DFT results

| compound | space group | system | functional | remark | result |
|---|---|---|---|---|---|
| fluorinated monoclinic HfO₂(-111) surface at a F coverage of 18.3 nm⁻² | - | ligand transfer F* + Al(CH3)3 → CH3* + AlF(CH3)2, which hands CH3 to a top Hf atom (originally bonded to 5 F and 3 O), 1.31 nm² cell | r2SCAN+rVV10 | the starting site has a lower form; the surface is metastable, as it has a lower form | qTS(Hf) of the reacting atom (Bader) 2.69 e; qTS(F) of the reacting atom (Bader) -0.85 e; qTS(Al) of the reacting atom (Bader) 2.41 e; qTS(C) of the reacting atom (Bader) -0.44 e |
| zinc-blende BP | - | In-for-B substitution, neutral | r²SCAN | - | isotropic on-site force constant of In 20.1 eV/Å² |
| α-Al₂O₃ | No. 167 | defect pair of a H interstitial defect and an Al vacancy, charge 0, spin 1, about C1 symmetry, nucleus: O with 4 Al at 1.87 to 2.01 Å, 2.5 Å from the atom with the most spin | HSE06 | the ground state is unsure | ¹⁷O isotropic hyperfine coupling constant -8.25 MHz; anisotropic ¹⁷O hyperfine coupling constant b (A∥ = a + 2b) -9.14 MHz; Voronoi spin population of the atom 0.102 electrons; s-orbital spin population in the atom's PAW sphere 0.003 electrons; p-orbital spin population in the atom's PAW sphere 0.091 electrons |
| cyclo[CH₂CH₂CH₂CH₂CH₂CH₂CHCH]* → cyclo[CH₂CH₂CH₂CHCH₂CH₂CHCH]* + H* on Ir(111) | - | - | harmonic transition-state theory on rev-vdW-DF2 | this method missed its lab check on barriers | log10 of the forward rate constant in s⁻¹ at 200 °C 4.8; log10 of the forward rate constant in s⁻¹ at 300 °C 6.1; log10 of the forward rate constant in s⁻¹ at 400 °C 7.0; log10 kb (s⁻¹ per site, unit coverages) at 300 °C 5.0; log10 of the reaction probability per gas-surface collision at 300 °C 0.0 |
| α-cristobalite SiO₂(101) bearing 4.9 single silanols per nm², after substitution of 4.9 OH per nm² by F | - | 1.63 nm² cell | r2SCAN+rVV10 | from a provisional projection | average Si-O back-bond ICOHP before surface modification (bonds that stay intact, surface Si that receives 1 added F) -8.98 eV; post-modification mean ICOHP of surviving back bonds to O at surface Si bonded to 1 added F -9.10 eV |
| Σ19 (116)[1-10] STGB in fcc Al | - | - | PBEsol | not checked against measurements; a lower structure may exist; the cut leaves faces that lie above the crystal's plain ones | work of separation (W_sep) 1.87 J/m² |
| an isolated pair of neutral As and Ru atoms | - | lowest electronic state found, relative to the separate atoms | scalar-relativistic ωB97M-V | not checked against measurements | interatomic potential at 0.7 Å 667.7 eV; interatomic potential at 0.8 Å 408.8 eV; interatomic potential at 0.9 Å 257.3 eV; interatomic potential at 1 Å 163.0 eV; interatomic potential at 1.1 Å 102.4 eV; interatomic potential at 1.2 Å 62.93 eV |
| antiparallel heterobilayer of SnS₂ on HfS₂ undergoing interlayer sliding from AbC AcB to AbC BaC | - | sites lettered from the bottom, anions in capitals, strained to a common lattice | LDA | not checked against measurements; the LDA lacks long-range dispersion | interlayer binding energy (in AbC AcB stacking) 11.31 meV/Å² |
| P-4m2 phase of Si₃Ge in which indium substitutes for 4.17% of the silicon atoms (1.5×10²¹ dopants per cm³) | - | ordered alloy, periodic array of neutral dopants, site beside 2 Si and 2 Ge, at the undoped r2SCAN lattice, site symmetry mm2, no spin-orbit coupling | LAK on r2SCAN geometries | not checked against measurements; another form is close in energy, and other methods may prefer it | Fermi level position below the VBM in a rigid-band model of the undoped host with the same number of holes 0.422 eV; density of states at EF with the host bands unperturbed and EF shifted to give the same hole concentration 6e+21 per eV per cm³ |
| gas-phase dissociative electron attachment e⁻ + BCl(NMe2)2 → BCl(NMe2) + NMe2⁻ | - | - | B2GP-PLYP-D3(BJ)//ωB97X-D3(BJ) | not checked against measurements | 0 K thermochemical threshold energy 4.24 eV |
| a-InGaZnO₄ model prepared by cooling at 270 K/ps | - | Zn atom (bonded to 3 O at 1.84 to 1.94 Å), defect-free, quenched sample 2 | LAK on r2SCAN geometries | such values missed their lab check; a learned potential made the glass | nuclear quadrupole coupling constant C_Q of ⁶⁷Zn 48.4 MHz |
| amorphous In-Zn-O with In:Zn = 2:1 | - | O atom (bonded to 2 In and 2 Zn; 3.70 Å from the defect) at interstitial H (charge -1; as a hydroxyl; nearest metals Zn at 2.3 Å, Zn at 2.5 Å, In at 2.7 Å, In at 2.9 Å and In at 2.9 Å) | r²SCAN | not checked against measurements; a learned potential made the glass; it may ionize in a larger cell; metals trap two of the electrons, and in HSE06 such forms are almost never as stable as charge +1; includes a lasting rearrangement of the glass; without the cell's charged background, about 0.2 eV higher per unit of positive charge; with the core hole its sign may differ | initial-state ΔBE(O 1s) vs. the O mean in the defect-free film -0.11 eV; initial-state oxygen 1s core-electron binding energy minus that of the same atom without the defect -0.31 eV |
| gaseous AlFI | - | name: fluoroiodoaluminium | ωB97M-V without VV10//ωB97X-D3(BJ) | not checked against measurements | orientationally averaged static electronic polarizability 10.2 Å^3 |
| aqueous [Pt(C2H3N3)(H2O)3]²⁺ | - | square planar, singlet, ligand bound by 1 ring N, protonated at ring N; ligand, in any protonation state: 1,2,4-triazole | ωB97M-V/SMD//B3LYP-D4 with no outer waters | - | Pt–N(ring) WBI 0.52; smallest Pt–O(water) Wiberg bond index (WBI) 0.31; largest Pt–O(water) Wiberg bond index 0.38 |
| AlMe2Cl on clean ZrN(100) | - | coverage 0.73 per nm², intact | r2SCAN+rVV10 | - | shortest adsorbate–surface Cl–Zr distance 2.79 angstrom; shortest adsorbate–surface C–Zr distance 2.69 angstrom; shortest adsorbate–surface Al–N distance 1.90 angstrom; largest change in Al–Cl bond distance upon adsorption 0.128 angstrom; largest change in Al–C bond distance upon adsorption 0.075 angstrom; largest change in C–H bond distance upon adsorption 0.013 angstrom |
| reaction Mo((CH3)3CN)2(N(CH3)2)2* → Mo((CH3)3CN)2(CH3NCH2)(N(CH3)2)* + H* on Mo(110) precovered with 9.1 O per nm² | - | 1.75 nm² cell | r2SCAN+rVV10//rev-vdW-DF2 | the same calculation in rev-vdW-DF2 missed its lab check on clean surfaces' barriers; the layer rearranges into a higher form than its reference, and a lower one may exist; the barrier may be too high, as the path starts above the reactants' lowest state | reaction barrier measured from the adsorbed reactant 0.61 eV |